DFT results

[r2SCAN+rVV10] methylated amorphous SiO2 (a model of SiOCH), with 2.8 Si-CH3 and 1.4 OH per nm², carrying the product of Ru(chd)(CO)3 → Ru(chd)(CO)2* + CO, reaction Ru(chd)(CO)2* + H2 → Ru(chd)(CO)2(H2) (which leaves the surface), 1.45 nm² cell (remark: one patch of a glass that a learned potential made; the slab may have a lower form): Bader charge on the reacting O atom in the transition state = -1.45 e, Bader charge on the reacting Ru atom in the transition state = 0.77 e